crystal; space group; theory; lattice constant a [Å]; lattice parameter c [Å]; mass density [g/cm3]; mean distance to the closest neighbouring atom [Å]; minimum distance from Ru to its nearest neighbors [Å]; maximum distance from Ru to its first-shell neighbors [Å]
Ru3PtAl4; R-3m, rhombohedral; r2SCAN; 4.228; 20.74; 9.407; 2.554; 2.528; 3.023